compound; system; theory; result
tungsten at the (10-11)[1-210] symmetric tilt grain boundary in hcp ruthenium; lowest-energy site, one solute atom per 0.66 nm²; r²SCAN; "nearest Ru neighbor distance of the W solute 2.63 Å; Bader charge of solute W 0.89 e; Voronoi atomic volume of segregated W 14.3 Å^3"
substitutional W at the Al site of the Σ5 (310)[001] symmetric tilt grain boundary in CsCl-type RuAl; lowest-energy site, one solute atom per 0.84 nm²; r²SCAN; "nearest Ru neighbor distance of the W solute 2.55 Å; nearest Al neighbor distance of the W solute 2.84 Å; Bader charge of solute W 0.89 e; Voronoi atomic volume of segregated W 13.6 Å^3"